DFT results

We ran r2SCAN on Cl at the Σ17 (530)/[001] STGB of body-centered cubic W (one solute atom per 0.88 nm²) (remark: this method missed its lab check) and found that its segregation energy from a substitutional site in bulk W (negative if bound) (most stable site) is -2.80 eV.